Simulation summary

Ta2Mn in I4/mmm, (001) surface, 19.3 Å film by PBEsol -> calculated band-gap energy 0.00 eV
Mo4Ta2C5 in P1 by PBEsol -> calculated band-gap energy 0.00 eV
BaAgSi in P63/mmc, (11-20) surface, 8.7 Å film by HISS -> calculated band-gap energy 0.00 eV
Au2HgSiSTe3 in Cm by HSE06 -> calculated band-gap energy 0.77 eV
SrSbAsO6 in P312, (11-20) surface plane, thickness t = 10.2 Å by r2SCAN+rVV10 -> calculated band-gap energy 3.01 eV
SbSeCl in P63mc by GAM -> calculated band-gap energy 1.13 eV
Au4Pd3Y in I4/mmm, (100) surface plane, thickness t = 6.1 Å by HSE06 -> calculated band-gap energy 0.00 eV
CuAlSSe in Cc, (010) surface, 11.5 Å film by r2SCAN -> calculated band-gap energy 1.86 eV
W4Ti in I4/m, (101) surface plane, thickness t = 8.6 Å by BLYP -> calculated band-gap energy 0.00 eV
Al3AgLa3Ge2 in P-62m, (10-10) surface plane, thickness t = 18.9 Å by r2SCAN+SOC -> calculated band-gap energy 0.00 eV
Ba6CaMg in I4/mmm, (100) surface, 12.7 Å film by HSE06 -> calculated band-gap energy 0.00 eV
SrMgCu2P2 in C2/m by r2SCAN -> calculated band-gap energy 0.00 eV
V2NbC2 in R-3m, (11-20) surface plane, thickness t = 10.5 Å by HSE03 -> calculated band-gap energy 0.00 eV
Sc4PdGa3 in P4/mmm, (110) surface, 9.4 Å film by HSE12 -> calculated band-gap energy 0.00 eV
Zr2TiS4Se2 in Cm, sheet, 1 layer by HSE03 -> calculated band-gap energy 1.05 eV
In2Pt3Sb in Cmcm, (010) surface plane, thickness t = 10.6 Å by HSE06 -> calculated band-gap energy 0.00 eV
CuTeSe in P213, (001) surface, 6.3 Å film by PBEsol -> calculated band-gap energy 0.00 eV [experimental value: bulk CuTeSe (phase not stated): band gap 0 eV (a metal, no gap)]
NbNaK2Se4, (100)-oriented film, thickness ≈ 12 Å, indices referred to the ordered cell by HISS+SOC -> calculated band-gap energy 2.74 eV
GaZn2Ag8 in C2/m by SOGGA -> calculated band-gap energy 0.00 eV
NbTa3SeS11 in Pm by r2SCAN+D3(BJ) -> calculated band-gap energy 0.00 eV
LiGaSi in F-43m by LDA -> calculated band-gap energy 0.00 eV
Zn2CaBaGe2 in P-3m1 by PBEsol -> calculated band-gap energy 0.00 eV
VTi2WC4 in C2/m by HSE06 -> calculated band-gap energy 0.00 eV
Au4La in I4/mmm by LDA -> calculated band-gap energy 0.00 eV